According to r²SCAN, a neutral Ca vacancy in CaPtSi [P213] has a change of the net moment by a vacancy of 0.00 μB.
At the r²SCAN+U level, a neutral vanadium-site vacancy in LiMg2AlV4O8 [I4/mmm] shows a change of the net moment by a vacancy of 2.18 μB.
At the r²SCAN level, a neutral nitrogen-site vacancy in In4AlN5 [C2221] shows a change of the net moment by a vacancy of 0.00 μB.
At the r²SCAN level, a neutral oxygen-site vacancy in Zr2TeO7 [P21/c] shows a change of the net moment by a vacancy of 0.00 μB.
At the r²SCAN+U level, a neutral O vacancy in Li4WO5 [P-1] shows a change of the net moment by a vacancy of 0.00 μB.
According to r²SCAN, a neutral nitrogen-site vacancy in CaLu2Hf3N6 [C2/m] has a change of the net moment by a vacancy of 0.00 μB.
At the r²SCAN level, a neutral copper-site vacancy in Cu12Sb3AsS16 [Amm2] shows a change of the net moment by a vacancy of 0.00 μB.
According to r²SCAN, a neutral oxygen-site vacancy in Ba2ThZrO6 [P21/c] has a change of the net moment by a vacancy of 0.00 μB.
At the r²SCAN+rVV10 level, a neutral selenium-site vacancy in PbSc2Se4 [Pnma] shows a change of the net moment by a vacancy of 0.00 μB.
At the r²SCAN+rVV10 level, a neutral tungsten-site vacancy in Sn2W8Se11S12 [P-3] shows a change of the net moment by a vacancy of 0.00 μB.
At the r²SCAN level, a neutral hafnium-site vacancy in Hf2CN [R-3m] shows a change of the net moment by a vacancy of 0.00 μB.
According to r²SCAN, a neutral Ge vacancy in Ge5Te2S8 [I-4] has a change of the net moment by a vacancy of 0.00 μB.
At the r²SCAN+rVV10 level, a neutral S vacancy in BaAc2S4 [I-42d] shows a change of the net moment by a vacancy of 0.00 μB.
According to r²SCAN, a neutral oxygen-site vacancy in Sr2MnTiO6 [P4/mbm] has a change of the net moment by a vacancy of 0.00 μB.
At the r²SCAN level, a neutral oxygen-site vacancy in PtTi15O32 [P1] shows a change of the net moment by a vacancy of 0.00 μB.
At the r²SCAN+rVV10 level, a neutral silver-site vacancy in AgPt2SeS2 [C2/m] shows a change of the net moment by a vacancy of 0.00 μB.